{"compound": "intermetallic V4MnRu3", "space_group": "P4/mmm", "method": "r²SCAN", "V 3d orbital occupancy per atom": 3.8, "centroid of the occupied V 3d PDOS (E_F = 0) [eV]": -2.57, "Mn 3d orbital occupancy per atom": 5.8, "centroid of the occupied Mn 3d PDOS (E_F = 0) [eV]": -2.66, "Ru 4d orbital occupancy per atom": 7.3, "centroid of the occupied Ru 4d PDOS (E_F = 0) [eV]": -3.53}
{"compound": "intermetallic Sc5AuAl4", "space_group": "P4/mmm", "method": "r²SCAN", "real part of the dielectric constant at a wavelength of 633 nm": -2.5, "ε_2 at 633 nm": 24}
{"compound": "potassium thallium cadmium chloride (KTlCdCl6)", "space_group": "P312", "method": "r2SCAN+rVV10", "hole effective mass in the ab plane [m0]": 5.8, "hole eff. mass (c direction) [m0]": 31}
{"compound": "intermetallic Mg6AlSn", "space_group": "Amm2", "method": "r²SCAN", "plasma energy [eV]": 6.20, "root-mean-square Fermi velocity [×10⁵ m/s]": 9.64, "λ × ρ_0 [×10⁻¹⁶ Ω m²]": 13.0, "minimum plasma frequency [eV]": 5.95, "Drude plasma energy (maximum over directions) [eV]": 6.63, "product of bulk resistivity and mean free path (ρ_0λ) along the optimal axis [×10⁻¹⁶ Ω m²]": 11.6}
{"compound": "AgCuCd2F8", "space_group": "P-1", "method": "r2SCAN+U", "EFG tensor eigenvalue V_zz for Ag [×10²¹ V/m²]": -15.2, "quadrupole asymmetry parameter for silver": 0.37, "EFG tensor eigenvalue V_zz for Cu [×10²¹ V/m²]": -17.8, "quadrupole asymmetry parameter for copper": 0.15, "Cu quadrupolar coupling constant C_Q (absolute value) [MHz]": 94.5, "Cu NQR frequency ν_NQR (highest line) [MHz]": 47.4}
{"compound": "Pb3S2Cl2", "space_group": "C2/m", "method": "r2SCAN+rVV10", "Pb 6s orbital occupancy per atom": 1.9, "VBM-referenced center of mass of the occupied Pb 6s partial DOS [eV]": -6.91, "Pb 6p orbital occupancy per atom": 1.4, "S 3p orbital occupancy per atom": 4.7, "VBM-referenced center of mass of the occupied S 3p partial DOS [eV]": -1.91, "Cl 3p orbital occupancy per atom": 5.5}
{"compound": "Ni2FeNbO6", "space_group": "R3", "method": "r2SCAN+U", "ΔE to next VB (same spin) [eV]": 0.00}
{"compound": "sodium lead thorium selenide (Na2Pb3ThSe6)", "space_group": "C2/m", "method": "r2SCAN+rVV10", "enthalpy of formation [eV atom⁻¹]": -1.20}